Computed values

rhombohedral BaPdZn₂ [R3m], (112̄0)-oriented surface, film thickness 8.8 Å / r2SCAN+SOC / D(E) averaged from about 0.2 eV below to about 0.2 eV above E_F 0.589 states/eV per atom
Ti2VSi6 [C222], (001) surface, 12.9 Å film / DFT (PBEsol) / calculated energy band gap 0.0 eV